Compound, Symmetry, Case, Method, Remark, Computed electronic band gap [eV], experiment
tetragonal CsZn4PAs2, P4/mmm, -, LDA, -, 0.00, -
cubic NaPbIrH6, F-43m, -, HSE06, -, 2.95, -
rhombohedral KGdTe2 (11-20) surface, R-3m, slab thickness = 8.9 Å, HSE12, -, 2.33, -
cubic BaSrIn, F-43m, -, r²SCAN+SOC, -, 0.00, -
tetragonal MnNi2Al3, P4/mmm, -, HSE12, -, 0.00, -
K2MnHgCl6, P-1, "(110) surface, 7.2 Å film", HISS, "not the ground state; doubtful: the cells may differ in a second way, such as a distortion that only some of them made, so their differences needn't come from the stated change", 4.87, -
trigonal In2Te3 (indium(III) telluride), P-3m1, -, mBEEF, -, 0.00, "In2Te3 (α, F-43m): band gap = 1.12 eV (thermal gap, Hall effect)"
orthorhombic In4AlPSb4, Imm2, -, HSE06, -, 0.38, -
rhombohedral Ag6Cu (11-20) surface, R-3, slab thickness = 7.5 Å, HSE06, -, 0.00, -
BaAg3In, -, "slab cut parallel to the (100) plane, film thickness ~8 Å", PBEsol, -, 0.00, -
orthorhombic Sc8Sn3GeN2, Amm2, -, r2SCAN, -, 0.00, -
monoclinic Ga3AlAs3Sb, Cm, -, PBEsol, -, 0.00, -
orthorhombic ordered ZnS0.2Te0.8 (100) surface, Imm2, slab thickness = 4.2 Å, r2SCAN, -, 2.91, -
orthorhombic Rh3CuZn2 (010) surface, Cmmm, slab thickness = 6.3 Å, HISS, -, 0.00, -
orthorhombic In2AlSb3 (100) surface, Pmmn, slab thickness = 10.0 Å, HISS, -, 0.00, -
orthorhombic V2HfMoO8 (010) surface, Cmm2, slab thickness = 10.0 Å, HSE06, -, 0.00, -
orthorhombic SrO2 (strontium peroxide), Immm, "(001) surface, slab thickness = 9.7 Å", GW (G0W0 from r²SCAN), doubtful, 4.42, -
orthorhombic GdLuO3 (001) surface, Pnma, slab thickness = 11.2 Å, HISS, -, 4.70, -
Ti4CdAg, Pmmn, -, HSE06, -, 0.00, -
monoclinic ZrNb2Te6, C2/m, -, HSEsol, -, 0.00, -
monoclinic Cs2RbI3Br6, C2/m, -, DSH, -, 3.98, -
rhombohedral InGa2Al3SbP5, R3, -, HSE12s, -, 1.98, -
1T-tantalum disulfide, -, "freestanding sheet, 1-layer", vdW-DF-cx, -, 0.00, -
monoclinic Zn2Hg3Se2Te3, Cm, -, M06-SX, -, 0.47, -
orthorhombic YCo2AlC (100) surface, Cmcm, slab thickness = 7.6 Å, LDA, -, 0.00, -
monoclinic Hf2Ta3 (001) surface, C2/m, slab thickness = 5.8 Å, r2SCAN, -, 0.00, -
monoclinic Zn2CdHg2Se2Te3, Cm, -, r2SCAN, -, 0.44, -
CaFeNiSi2, I-4m2, "(100) surface, 11.6 Å film", PBEsol, -, 0.00, -
orthorhombic InGaPSb (100) surface, Pmm2, slab thickness = 10.5 Å, sX-LDA, -, 0.64, -
hexagonal Ni2SnSb (11-20) surface, P-6m2, slab thickness = 5.9 Å, HSE12s, -, 0.00, -
monoclinic Au5Cu4Ga2, C2/m, -, LDA, -, 0.00, -
monoclinic FeCo4Ge (100) surface, C2/m, slab thickness = 14.9 Å, HISS, -, 0.00, -